Calculated properties

* wurtzite aluminum nitride (P6_3mc, hexagonal), point defect Co_Al, charge -2, spin 1, about C1 symmetry, nucleus: N with 3 Al at 1.81 Å and 1 Co at 2.14 Å, 2.14 Å from the atom with the most spin: DD-PBE0 on HSE06 geometries a_iso(¹⁴N) 2.36 MHz, ¹⁴N dipolar HFCC A_dip (A∥ = A_iso + 2A_dip) 0.60 MHz, ¹⁴N quadrupole coupling constant e²qQ/h 0.40 MHz, local spin population from Voronoi analysis 0.002 electrons